Ba2In (I4/mcm) by OFR2 (remark: doubtful: it includes the strain energy of another functional's geometry) → heat of formation -0.3 eV per atom
PbSn3SeS3 (Amm2) by DFT (PBEsol) → heat of formation -0.5 eV per atom
ordered Cd0.5Hg0.5C2N2S2 (I-4) by HSE06 hybrid DFT (remark: doubtful: it includes the strain energy of another functional's geometry) → heat of formation 0.2 eV per atom
SrInAgSe3 (Cmcm) by MACE-MPA-0 (machine-learned potential) → heat of formation -0.9 eV per atom
HfSn3Se8 (P-3m1) by DFT-LDA → heat of formation -0.5 eV per atom
HfMnCoGe (F-43m) by DFT (PBEsol) → heat of formation -0.4 eV per atom
CoAgTe4 (P2/m) by SevenNet-l3i5 (machine-learned potential) → heat of formation -0.1 eV per atom
Mg2SnO4 (Imma) by SevenNet-l3i5 (machine-learned potential) → heat of formation -2.2 eV per atom
KLiTlSb (R3m) by AM05 → heat of formation -0.4 eV per atom
LiLaSe2 (P-3m1) by PET-OMAD-S (machine-learned potential) → heat of formation -1.6 eV per atom
Rb2ZrCl4Br2 (I4/m) by r2SCAN meta-GGA → heat of formation -2.2 eV per atom
RuPt3 (Cmmm) by vdW-DF2 → heat of formation 0.1 eV per atom
ordered CuGa0.5Al0.5O2 (I-4) by SevenNet-0 (machine-learned potential) → heat of formation -1.5 eV per atom
TaNbW3 (I4mm) by HSE06 hybrid DFT (remark: doubtful: it includes the strain energy of another functional's geometry) → heat of formation -0.1 eV per atom
AgSi (P2_1/m) by r2SCAN meta-GGA → heat of formation 0.3 eV per atom
ordered AuSeBr0.75Cl0.25 (P1) by PET-MAD-S 1.6 (machine-learned potential) → heat of formation -0.3 eV per atom
Sc3Cu2Zn (P4/mmm) by HSE06 hybrid DFT → heat of formation -0.3 eV per atom
BaZn2SiSn (I4mm) by DFT (PBEsol) → heat of formation -0.4 eV per atom
MnIn2S2Se2 (P1) by DFT (PBEsol) → heat of formation -0.5 eV per atom
Mn3CrRu4 (Im-3m) by AM05 → heat of formation 0.1 eV per atom
BaAs2Bi (C2/m) by MACE-MPA-0 (machine-learned potential) → heat of formation -0.5 eV per atom
Ti2Pd (P4/nmm) by PET-OMAD-S (machine-learned potential) → heat of formation -0.3 eV per atom
NbCu2 (P6/mmm) by DFT (PBEsol) → heat of formation 0.0 eV per atom
Cr7Al2 (P-3m1) by OFR2 (remark: doubtful: it includes the strain energy of another functional's geometry) → heat of formation 0.0 eV per atom